Computed values

CuInSc (F-43m), cell parameters taken from ScZnIn by DFT (r2SCAN) → density of states within about 0.2 eV of the Fermi level 1.094 states/eV per atom, mean Fermi velocity 2.872 10⁵ m/s, Drude plasma energy (mean over directions) 3.828 eV, resistivity times mean free path, ρλ (mean over directions) 13.11 10⁻¹⁶ Ω m²